compound	space group	functional	formation enthalpy [eV per atom]
Nd₄TaNb₃O₁₆	P2, monoclinic	r2SCAN meta-GGA	-3.42
Cs3Zr4Se8	R3m	DFT (PBEsol)	-1.40
YRuH₃	Pm3̄m, cubic	r2SCAN meta-GGA	-0.50
Cs₂CuVS₄	Fddd, orthorhombic	r2SCAN+rVV10	-1.25
SrCdGe₂O₆	C2/m, monoclinic	r2SCAN meta-GGA	-1.95
Na₃TeF	P6₃/mmc, hexagonal	r2SCAN meta-GGA	-1.85
In₃P₂SBr	Pmn2₁, orthorhombic	r2SCAN+rVV10	-0.55
Y₂GaSbO₇	Imma, orthorhombic	r2SCAN meta-GGA	-2.82
Cs3Tl(TeO3)2	Cm	HSE06 hybrid DFT	-1.29
HgCdGeTe₄	I4̄, tetragonal	r2SCAN+rVV10	-0.22
Y₂Pt₂Pb	P4/mbm, tetragonal	r2SCAN meta-GGA	-1.14
Cd₂SnSiP₄	I4̄, tetragonal	r2SCAN+rVV10	-0.22
K₃Ba₂Bi₃	I4̄2m, tetragonal	r2SCAN+rVV10	-0.78
NaBeBO₃	P6₃/m, hexagonal	r2SCAN+rVV10	-2.62
HfRhGe	P-62m	DFT (PBEsol)	-0.92
Sr2Bi2ICl	P4/nmm	rev-vdW-DF2	-1.42